Calculated properties

formula & space group & case & method & result \\
\hline
Ta4Fe3 & #191 & - & DFT-r2SCAN & maximum local magnetic moment 2.09 μ_B; magnetization 0.54 T; absolute spin polarisation at the Fermi level 23 %; energy gain of the FM state over the most stable alternative spin configuration 11 meV per magnetic atom \\
Fe3Ge2Si & #191 & - & DFT-r2SCAN & volumetric mass density 6.68 g/cm3; formation energy with respect to competing phases 136 meV atom⁻¹; cohesive energy (E_coh) 4.41 eV per atom; total DOS at the Fermi energy 0.58 per eV per atom \\
Mg2Ni7 & C2/m & (130) surface & DFT-r2SCAN & surface energy σ 1.85 J/m² \\
FeAl3Si2 & Pbcn & - & r²SCAN+DMFT at 600 K with a fixed double counting, paramagnetic & Eg (DMFT, paramagnetic) 0.0 eV; m*/m_DFT from DMFT 1.08; electronic specific heat coefficient γ per formula unit from dynamical mean-field theory 4.2 mJ/(mol K²); maximum root-mean-square z component of the instantaneous local moment in DMFT 1.56 μ_B; largest dynamically screened local magnetic moment along a single axis in the paramagnetic phase (DMFT) 0.09 μ_B \\